DFT results

monoclinic ordered Cs1.5Rb0.25K0.25AgP (space group Cm) was studied in LDA, where its hole mass (harmonic mean over directions) equals 1.329 m_e.